{"formula": "tetragonal HgCoC₄N₄Se₄", "sg": "No. 82", "case": "+0.8% biaxial strain parallel to (001)", "xc": "HISS", "calculated band gap [eV]": 3.78}
{"formula": "tetragonal WTa₅Ti₂", "sg": "No. 115", "xc": "DFT (PBEsol)", "calculated band gap [eV]": 0.00}